Simulation summary

1. MgRh6P4 [P-6m2], r2SCAN structure: LAK + Boltzmann transport with a constant mean free path (remark: the same calculation in r2SCAN missed its lab check; the mean Hall coefficient's sign depends on the scattering that is assumed) ordinary R_H (B ∥ a, B → 0, 295 K) -3.37 ×10⁻¹⁰ m³/C, weak-field ordinary Hall constant at 295 K for a c-axis field (positive if hole-like) 6.72 ×10⁻¹⁰ m³/C, ordinary ⟨R_H⟩ (295 K, B → 0, orientation average) -0.008 ×10⁻¹⁰ m³/C